Q: What does PBEsol give for NbWC in P3m1?
A: The elastic constant C13 is 180.3 GPa, the elastic constant C33 is 510.4 GPa, the elastic constant C44 is 139.8 GPa, the Poisson's ratio (Hill average) is 0.262, the longitudinal speed of sound in a polycrystal is 6.343 km/s and the transverse speed of sound in a polycrystal is 3.601 km/s.

Q: What does PET-OMAD-S (machine-learned potential) give for LiPtO6Cl in P312 (remark: without LO-TO splitting)?
A: The highest zone-center phonon frequency is 710 cm⁻¹.

Q: What does r2SCAN+rVV10 give for Pt2Ni2SiGe3 in Pm (+3% biaxial strain in the (001) plane)?
A: The calculated band gap is 0.00 eV.

Q: What does PBEsol give for tetragonal Nb4N3 (biaxial ε_∥ = +2%, (001) plane)?
A: The density of states within about 0.2 eV of the Fermi level is 0.421 states/eV per atom, the energy relative to the unstrained cell is 18.83 meV/atom and the mean in-plane stress, positive in tension is 12.67 GPa.

Task: estimate the MACE-MPA-0 (machine-learned potential) result for NiTe in P63/mmc (on the lattice of PdTe).
Answer: lowest optical phonon at the zone centre (negative if imaginary) 73.99 cm⁻¹

Task: estimate the r²SCAN result for Sc3GaN4 in P4/mmm (+3.6% shear strain between [100] and [001]).
Answer: calculated smallest direct gap 0.548 eV

Q: What does PBE+U give for Mn3AsO4F3 in R3?
A: The net magnetic moment is 0.00 μB per atom.

Q: What does HSE06@PBE give for InAlN2 in P3m1?
A: The calculated band gap is 1.24 eV.
As measured, Al0.5In0.5N (alloy, wurtzite, P63mc) has an optical gap of 2.56 eV (film, sputtered on sapphire, degenerate n-type 10^20-10^21 cm-3, Burstein-Moss shifted).